Computed values

Cu1 Ga1 Hg2 S1 Se3 (P1, triclinic) | HSE06 (remark: doubtful: it includes the strain energy of another functional's geometry) | E − E(Cm order, 67% unlike pairs) -11.23 meV/atom
Cu2 Mg1 S1 Se3 Si1 (Cm, monoclinic), Cm order with 50% unlike pairs | HSEsol (remark: doubtful: it includes the strain energy of another functional's geometry) | E − E(Cm order, 67% unlike pairs) 24.02 meV/atom
CdIn2SnAs3P (Cc) | GGA-PBEsol | E − E(Cm order, 67% unlike pairs) 12.32 meV/atom
Hg1 Li2 S3 Se1 Si1 (Cc, monoclinic) | HSE06 | E − E(Cm order, 67% unlike pairs) 8.670 meV/atom
Cd2Zn3SeSTe3 (Cm) | GGA-PBEsol | E − E(Cm order, 67% unlike pairs) -8.678 meV/atom
Cu2 Hg1 Se1 Si1 Te3 (P1, triclinic) | PET-MAD-S 1.6 (machine-learned potential) | E − E(Cm order, 67% unlike pairs) 21.27 meV/atom
Ag2 Hg1 Se1 Si1 Te3 (P1, triclinic) | LDA (remark: doubtful: it includes the strain energy of another functional's geometry) | E − E(Cm order, 67% unlike pairs) 68.30 meV/atom
Hg1 Li2 S1 Se3 Si1 (P1, triclinic), P1 order with 67% unlike pairs | r²SCAN | E − E(Cm order, 67% unlike pairs) 2.759 meV/atom